{"formula": "LaRh", "sg": "Cmcm", "xc": "r²SCAN", "lanthanum electric field gradient (Vzz) [×10²¹ V/m²]": 5.12, "(Vxx − Vyy)/Vzz at the La site": 0.09, "unsigned quadrupole coupling constant (QCC) of La [MHz]": 25.5, "highest La NQR frequency [MHz]": 5.47, "rhodium electric field gradient (Vzz) [×10²¹ V/m²]": 6.54, "(Vxx − Vyy)/Vzz at the Rh site": 0.63}
{"formula": "Ba₅P₂O₂", "sg": "Ima2", "xc": "r2SCAN+rVV10", "phosphorus electric field gradient (Vzz) [×10²¹ V/m²]": -1.08, "(Vxx − Vyy)/Vzz at the P site": 0.83}